WC gives cubic RbBi₂ (Fd3̄m, #227) (remark: doubtful) a density of electronic states g(E) within roughly 0.2 eV on either side of the Fermi level of 0.689 states/eV per atom.
DFT (LDA) predicts that tetragonal Nb₂S (P4/nmm, #129) (+3% axial strain along [110] at fixed cross-section) has a calculated electronic band gap of 0.00 eV.
MACE-MPA-0+D3(BJ) (machine-learned potential) predicts that trigonal Ba₄B₂O₆BrCl (P3m1, #156) has an atomic volume of 20.6 Å³ per atom.
DFT-PBEsol gives trigonal SrBiPO₆ (P312, #149) (remark: doubtful) a harmonic mean of the directional hole effective masses of 4.222 m0.